Simulation summary

Q: What does HISS give for an inverse Heusler Mn$_2$FeGa(110) slab (F$\bar{4}$3m, cubic) (t$_{film}$ = 4.0 Å)?
A: The theoretical band gap is 0.00 eV.

Q: What does DFT-PBEsol give for the (010) surface of Tb2Mo3Si4 (P21/c) (13.7 Å film)?
A: The density of states within about 0.2 eV of the Fermi level is 1.960 states/eV per atom, the spin polarisation near the Fermi level is -72.15 % and the largest spin moment on one atom is 5.980 μB.

Q: What does r2SCAN+D3(BJ) give for a substitutional scandium impurity at the hafnium site (site 2 of 2) in ordered HfPtS$_{1.5}$Se$_{2.5}$ (P3m1, trigonal) (substituted fraction x = 1/8)?
A: The lattice constant a is 3.684 Å, the lattice constant c is 22.49 Å, the mean distance from the doped site to its 6 nearest neighbours is 2.618 Å and the change in volume per atom is -1.865 %.

Q: What does DFT-PBEsol give for BaCuO$_6$I (P312, trigonal)?
A: The largest spin moment on one atom is 0.905 μB.

Q: What does optPBE-vdW give for a substitutional gold impurity at the cobalt site (next to 4 Co and 4 Ir) in IrCo$_2$Ga (F$\bar{4}$3m, cubic) (substituted fraction x = 1/16)?
A: The density of states within about 0.4 eV of the Fermi level is 1.058 states/eV per atom, the spin polarisation near the Fermi level is -57.94 %, the net spin moment of the cell is 23.07 μB and the largest spin moment on one atom is 1.633 μB.

Q: What does BEEF-vdW give for Mg$_2$PbSnTe$_4$ (P2/m, monoclinic)?
A: The formation energy is -0.56 eV/atom.

Task: estimate the PET-OMat-S (machine-learned potential) result for InB$_2$As$_3$ (Imm2, orthorhombic).
Answer: bulk modulus 88 GPa

Q: What does PBEsol+D3 give for an ordered Mg$_{0.4}$Hg$_{0.2}$Zn$_{0.4}$Se(100) slab (I$\bar{4}$m2, tetragonal) (t$_{film}$ = 4.1 Å) (remark: doubtful: it includes the strain energy of another functional's geometry)?
A: The surface energy is 0.56 J/m2.